DFT results

[ωB97X-D3(BJ)] gaseous SiHMeCl, name: chlorohydrido(methyl)silicon: spin population on the CH₃ ligand from Hirshfeld analysis = 0.10, Hirshfeld spin on Cl = 0.10
[ωB97X-D3(BJ)] gaseous Hf(MeCp)Me(OMe), name: methoxo(methyl)(methylcyclopentadienyl)hafnium: spin population on the CH₃ ligand from Hirshfeld analysis = 0.02, methoxido ligand spin population from Hirshfeld analysis = 0.01